r2SCAN+U gives monoclinic Sr$_{2}$WMoO$_{6}$ (space group P2$_{1}$/c) an ω$_{max}$ of 813 cm^-1, an average phonon wavenumber of 315 cm^-1, a Debye characteristic temperature from the first moment of the phonon spectrum of 604 K, a largest gap in the phonon spectrum of 98 cm^-1, a phonon zero-point energy E$_{ZP}$ of 58.6 meV/atom and an isochoric specific heat capacity (298 K) of 0.364 J g⁻¹ K⁻¹.
r2SCAN+U gives pyrophanite (MnTiO$_{3}$) an ω$_{max}$ of 735 cm^-1, a highest zone-centre LO frequency of 729 cm^-1, an average phonon wavenumber of 359 cm^-1, a Debye characteristic temperature from the first moment of the phonon spectrum of 688 K, a largest gap in the phonon spectrum of 0 cm^-1 and a phonon zero-point energy E$_{ZP}$ of 66.7 meV/atom.
r2SCAN+rVV10 predicts that Y2SnTe4 (space group C2/m) has an ω$_{max}$ of 196 cm^-1, a highest zone-centre LO frequency of 196 cm^-1, an average phonon wavenumber of 100 cm^-1, a Debye characteristic temperature from the first moment of the phonon spectrum of 192 K, a largest gap in the phonon spectrum of 0 cm^-1 and a phonon zero-point energy E$_{ZP}$ of 18.6 meV/atom.
r2SCAN+U gives rhombohedral Ni$_{3}$TeO$_{6}$ (space group R3) an ω$_{max}$ of 708 cm^-1, a highest zone-centre LO frequency of 696 cm^-1, an average phonon wavenumber of 376 cm^-1, a Debye characteristic temperature from the first moment of the phonon spectrum of 722 K, a largest gap in the phonon spectrum of 21 cm^-1 and a phonon zero-point energy E$_{ZP}$ of 69.9 meV/atom.
DFT (r2SCAN) gives orthorhombic HfVP (space group Pnma) an ω$_{max}$ of 415 cm^-1, an average phonon wavenumber of 248 cm^-1, a Debye characteristic temperature from the first moment of the phonon spectrum of 476 K, a largest gap in the phonon spectrum of 34 cm^-1, a phonon zero-point energy E$_{ZP}$ of 46.1 meV/atom and an isochoric specific heat capacity (298 K) of 0.252 J g⁻¹ K⁻¹.
DFT (r2SCAN) predicts that rhombohedral Sr$_{3}$Rh$_{2}$O$_{6}$ (space group R$\bar{3}$c) has an ω$_{max}$ of 606 cm^-1, an average phonon wavenumber of 295 cm^-1, a Debye characteristic temperature from the first moment of the phonon spectrum of 567 K, a largest gap in the phonon spectrum of 8 cm^-1, a phonon zero-point energy E$_{ZP}$ of 54.9 meV/atom and an isochoric specific heat capacity (298 K) of 0.401 J g⁻¹ K⁻¹.
r2SCAN+rVV10 gives TlCu(CO3)(OH) (space group P63/m) an ω$_{max}$ of 3767 cm^-1, an average phonon wavenumber of 602 cm^-1, a Debye characteristic temperature from the first moment of the phonon spectrum of 1154 K, a largest gap in the phonon spectrum of 2263 cm^-1, a phonon zero-point energy E$_{ZP}$ of 111.9 meV/atom and an isochoric specific heat capacity (298 K) of 0.377 J g⁻¹ K⁻¹.
DFT (r2SCAN) gives Rb2U2O7 (space group P21/c) an ω$_{max}$ of 875 cm^-1, a highest zone-centre LO frequency of 873 cm^-1, an average phonon wavenumber of 280 cm^-1, a Debye characteristic temperature from the first moment of the phonon spectrum of 537 K, a largest gap in the phonon spectrum of 116 cm^-1 and a phonon zero-point energy E$_{ZP}$ of 52.1 meV/atom.
r2SCAN+rVV10 predicts that GeSb4Te6S (space group P-3m1) has an ω$_{max}$ of 227 cm^-1, a highest zone-centre LO frequency of 227 cm^-1, an average phonon wavenumber of 97 cm^-1, a Debye characteristic temperature from the first moment of the phonon spectrum of 186 K, a largest gap in the phonon spectrum of 0 cm^-1 and a phonon zero-point energy E$_{ZP}$ of 18.1 meV/atom.
r2SCAN+rVV10 gives orthorhombic SrCaZnBi$_{2}$ (space group Cmc2$_{1}$) an ω$_{max}$ of 230 cm^-1, an average phonon wavenumber of 106 cm^-1, a Debye characteristic temperature from the first moment of the phonon spectrum of 203 K, a largest gap in the phonon spectrum of 0 cm^-1, a phonon zero-point energy E$_{ZP}$ of 19.7 meV/atom and an isochoric specific heat capacity (298 K) of 0.199 J g⁻¹ K⁻¹.
DFT (r2SCAN) gives cubic CsBC$_{3}$BrF$_{9}$ (space group P2$_{1}$3) an ω$_{max}$ of 1267 cm^-1, a highest zone-centre LO frequency of 1267 cm^-1, an average phonon wavenumber of 469 cm^-1, a Debye characteristic temperature from the first moment of the phonon spectrum of 899 K, a largest gap in the phonon spectrum of 198 cm^-1 and a phonon zero-point energy E$_{ZP}$ of 87.1 meV/atom.
r2SCAN+U+rVV10 predicts that monoclinic Ni(BF$_{4}$)$_{2}$ (space group C2/c) has an ω$_{max}$ of 1331 cm^-1, a highest zone-centre LO frequency of 1331 cm^-1, an average phonon wavenumber of 456 cm^-1, a Debye characteristic temperature from the first moment of the phonon spectrum of 875 K, a largest gap in the phonon spectrum of 159 cm^-1 and a phonon zero-point energy E$_{ZP}$ of 84.8 meV/atom.
r2SCAN+U predicts that trigonal LaMnSbO$_{6}$ (space group P312) has an ω$_{max}$ of 711 cm^-1, a highest zone-centre LO frequency of 697 cm^-1, an average phonon wavenumber of 379 cm^-1, a Debye characteristic temperature from the first moment of the phonon spectrum of 726 K, a largest gap in the phonon spectrum of 72 cm^-1 and a phonon zero-point energy E$_{ZP}$ of 70.4 meV/atom.
DFT (r2SCAN) gives CaFe2O4-type SrY$_{2}$O$_{4}$ an ω$_{max}$ of 628 cm^-1, a highest zone-centre LO frequency of 628 cm^-1, an average phonon wavenumber of 287 cm^-1, a Debye characteristic temperature from the first moment of the phonon spectrum of 551 K, a largest gap in the phonon spectrum of 41 cm^-1 and a phonon zero-point energy E$_{ZP}$ of 53.4 meV/atom. When it is measured, the Debye temperature is 471 K (ceramic, from elastic constants, 98.8% dense, sound velocity).
r2SCAN+rVV10 gives Ga2Se2S (space group I41md) an ω$_{max}$ of 403 cm^-1, a highest zone-centre LO frequency of 401 cm^-1, an average phonon wavenumber of 179 cm^-1, a Debye characteristic temperature from the first moment of the phonon spectrum of 343 K, a largest gap in the phonon spectrum of 81 cm^-1 and a phonon zero-point energy E$_{ZP}$ of 33.2 meV/atom.
DFT (r2SCAN) gives orthorhombic AgP$_{3}$O$_{9}$ (space group C222$_{1}$) an ω$_{max}$ of 1209 cm^-1 and a highest zone-centre LO frequency of 1192 cm^-1.
DFT (r2SCAN) gives triclinic CsHIF$_{7}$ (space group P$\bar{1}$) an ω$_{max}$ of 2661 cm^-1, a highest zone-centre LO frequency of 2660 cm^-1, an average phonon wavenumber of 365 cm^-1, a Debye characteristic temperature from the first moment of the phonon spectrum of 699 K, a largest gap in the phonon spectrum of 1480 cm^-1 and a phonon zero-point energy E$_{ZP}$ of 67.8 meV/atom.
r2SCAN+U gives rhombohedral Na$_{2}$Mn$_{3}$Cl$_{8}$ (space group R$\bar{3}$m) an ω$_{max}$ of 284 cm^-1, a highest zone-centre LO frequency of 281 cm^-1, an average phonon wavenumber of 155 cm^-1, a Debye characteristic temperature from the first moment of the phonon spectrum of 297 K, a largest gap in the phonon spectrum of 0 cm^-1 and a phonon zero-point energy E$_{ZP}$ of 28.8 meV/atom.
DFT (r2SCAN) predicts that triclinic Sr$_{4}$Zr$_{3}$TiO$_{12}$ (space group P$\bar{1}$) has an ω$_{max}$ of 812 cm^-1, an average phonon wavenumber of 303 cm^-1, a Debye characteristic temperature from the first moment of the phonon spectrum of 580 K, a largest gap in the phonon spectrum of 143 cm^-1, a phonon zero-point energy E$_{ZP}$ of 56.3 meV/atom and an isochoric specific heat capacity (298 K) of 0.471 J g⁻¹ K⁻¹.
DFT (r2SCAN) predicts that tetragonal Fe$_{5}$SiB$_{2}$ (space group I4/mcm) has an ω$_{max}$ of 639 cm^-1, an average phonon wavenumber of 320 cm^-1, a Debye characteristic temperature from the first moment of the phonon spectrum of 613 K, a largest gap in the phonon spectrum of 77 cm^-1, a phonon zero-point energy E$_{ZP}$ of 59.4 meV/atom and an isochoric specific heat capacity (298 K) of 0.490 J g⁻¹ K⁻¹.
DFT (r2SCAN) gives HfSn2 (space group P6222) an ω$_{max}$ of 192 cm^-1, an average phonon wavenumber of 116 cm^-1, a Debye characteristic temperature from the first moment of the phonon spectrum of 222 K, a largest gap in the phonon spectrum of 0 cm^-1, a phonon zero-point energy E$_{ZP}$ of 21.6 meV/atom and an isochoric specific heat capacity (298 K) of 0.175 J g⁻¹ K⁻¹.
DFT (r2SCAN) gives hexagonal Zr$_{3}$GaC$_{2}$ (space group P6$_{3}$/mmc) an ω$_{max}$ of 624 cm^-1.
DFT (r2SCAN) predicts that AlRhF6 (space group R-3) has an ω$_{max}$ of 733 cm^-1, a highest zone-centre LO frequency of 733 cm^-1, an average phonon wavenumber of 360 cm^-1, a Debye characteristic temperature from the first moment of the phonon spectrum of 691 K, a largest gap in the phonon spectrum of 23 cm^-1 and a phonon zero-point energy E$_{ZP}$ of 67.0 meV/atom.
DFT (r2SCAN) predicts that orthorhombic TaPt$_{3}$ (space group Pmmn) has an ω$_{max}$ of 183 cm^-1, an average phonon wavenumber of 122 cm^-1, a Debye characteristic temperature from the first moment of the phonon spectrum of 235 K, a largest gap in the phonon spectrum of 0 cm^-1, a phonon zero-point energy E$_{ZP}$ of 22.7 meV/atom and an isochoric specific heat capacity (298 K) of 0.126 J g⁻¹ K⁻¹.